DFT results

BaCu2GeS4 in P3121 by AMSET without the carriers' screening of phonons (r2SCAN's bands fitted to HSE06's, with spin-orbit coupling) → AMSET-calculated electron mobility μ$_{e}$ at 600 K 30 cm²/(V s), n-type PF_max at 600 K calculated with AMSET 8.4 μW/(cm K²), thermoelectric power from AMSET for 10¹⁹ electrons/cm³ at 600 K -336 μV/K, maximum n-type thermoelectric figure of merit at 600 K for an assumed κ$_{L}$ 0.40, AMSET electron mobility along the second-best axis at 600 K 30 cm²/(V s), Fröhlich scattering rate for electrons in the pristine material at 600 K 111.8 per ps
Zn$_{4}$CdTe$_{5}$ in I$\bar{4}$ by DFT-HSE06 → V/N 30.2 Å^3/atom
ZrGe2 in Cmcm by phonons alone in r2SCAN, at 300 K → electron MFP at 300 K (r²SCAN, incl. SOC correction if any) 10.4 nm, r2SCAN electron-phonon resistivity at 300 K, SOC-corrected where applicable 26.76 uOhm cm
ZnCd$_{2}$MgTe$_{4}$(110) slab in I$\bar{4}$2m by DFT-r2SCAN → surface energy γ 0.31 J m⁻²
Pd$_{2}$CaAs(201) slab in Pnma by DFT-r2SCAN → surface energy γ 0.85 J m⁻²
V-phase AlSc$_{2}$Si$_{2}$(310) slab by r2SCAN+rVV10 → surface energy γ 1.51 J m⁻²
Cu$_{2}$Cd$_{3}$As$_{4}$O$_{16}$ in P1 by AMSET without the carriers' screening of phonons (r2SCAN's bands fitted to HSE06's, with spin-orbit coupling) → polar optical phonon (POP) fraction of intrinsic electron scattering at 900 K 89 %, ratio of the maximum n-type power factor along the best axis to the worst-axis power factor at the same carrier concentration (AMSET, 900 K) 80.4, maximum n-type power factor along the best axis at 900 K (AMSET) 0.6 μW/(cm K²), electrical conductivity at an electron concentration of 10¹⁹ cm⁻³ and 900 K (AMSET) 0.00 S/cm, electron mobility at n = 10¹⁹ cm⁻³ and 900 K (AMSET) 0.0 cm²/(V s)
BiNi$_{6}$Sc$_{12}$ in Im$\bar{3}$ by DFT-r2SCAN → mean interband contribution to Im ε between 800 and 2500 nm 35.8, ⟨σ$_{abs}$⟩/V over the 700–1350 nm band for a small sphere in H₂O 5.6 μm² per μm³, ⟨σ$_{abs}$⟩/V over the 400–700 nm band for a small sphere in H₂O 15.8 μm² per μm³
Ga$_{3}$ZnTh$_{4}$ in Imm2 by Meep, on r2SCAN → photomask dense-line image contrast 94.2 %, mask-induced best-focus difference between two pitches 7.5 nm
InZn$_{3}$CuS$_{5}$ in P1 by DFT-HSE06 → theoretical smallest direct gap 2.22 eV
AlCd$_{2}$AgS$_{4}$(110) slab in Pmn2$_{1}$ by DFT-r2SCAN → IP 6.16 eV
CdMg$_{2}$Te$_{3}$ in Cc by DD-r2SCANH with spin-orbit coupling → energy by which the lowest direct gap exceeds the band gap with the DD-r2SCANH functional 0.00 eV
Ni$_{10}$BaP$_{6}$ in Cmce by Meep, on r2SCAN → 365 nm extinction ratio as a wire-grid polarizer 20.0 dB, pass-axis transmittance of the wire grid at 365 nm 65 %
Bi$_{2}$La$_{2}$Ca$_{3}$SrO$_{12}$ in P1 by r2SCANh → V/N 14.5 Å^3/atom
CsMg4Sb2P in P4/mmm by DFT-HSE06 → theoretical band gap E$_{g}$ 1.35 eV
ZnMgS$_{2}$ in P$\bar{4}$m2 by r2SCAN+rVV10 → frequency of the lowest-lying optic mode at the zone centre 106 1/cm, frequency of the highest optical mode at the Γ point (LO–TO splitting included) 427 1/cm, mean polar phonon frequency 299 1/cm
AuPd$_{2}$Ti$_{2}$ in Cmcm by DFT-PBEsol → ΔE$_{f}$ -0.58 eV per atom
MoTa$_{2}$(103) slab in I4/mmm by DFT-r2SCAN → surface energy γ 2.77 J m⁻²
Mn$_{2}$B$_{3}$ in Cmcm by DFT-r2SCAN (remark: the magnetic order is undecided) → net magnetic moment μ 0.00 μB per atom
Ti$_{2}$MnS$_{6}$ in P$\bar{3}$m1 by DFT-HSE06 → theoretical band gap E$_{g}$ 0.64 eV
InZnAgSe$_{3}$(106) slab in I$\bar{4}$2d by DFT-r2SCAN → surface energy γ 0.40 J m⁻²
ZnCu$_{2}$SiTeS$_{3}$ in Pmn2$_{1}$ by DFT-r2SCAN → largest principal value of the r2SCAN BTE lattice thermal conductivity tensor at 300 K 6.92 W/mK
τ-MnAl in P4/mmm by DFT-r2SCAN → V/N 13.9 Å^3/atom
chalcopyrite MgSiAs2 in I-42d by DFT-r2SCAN → κ$_{ph}$,a (300 K, r2SCAN BTE) 20.94 W/mK, κ$_{ph}$(300 K) parallel to b from the Peierls–Boltzmann equation at the r²SCAN level 20.94 W/mK, κ$_{L}$ along c at 300 K (r2SCAN-BTE) 21.36 W/mK, Λ at κ$_{cum}$/κ$_{L}$ = 0.5 (r2SCAN phonon BTE, 300 K) 231.1 nm, isotopically pure average lattice thermal conductivity at 300 K (r2SCAN, BTE) 21.32 W/mK, fractional four-phonon contribution to the inverse lifetime of heat-carrying phonons at 300 K from Boltzmann transport theory at the r2SCAN level 10.6 %